Calculated properties

| Crystal | Space group | System | Functional | Computed smallest valence-to-conduction band gap at the same k-point [eV] |
|---|---|---|---|---|
| PbCd2S2Te | P3m1 | at the lattice parameters of Cd2HgS2Te | r²SCAN | 1.119 |
| SnMgSe2 | P63mc | +0.8% uniaxial strain along [1-100] | rVV10 | 1.397 |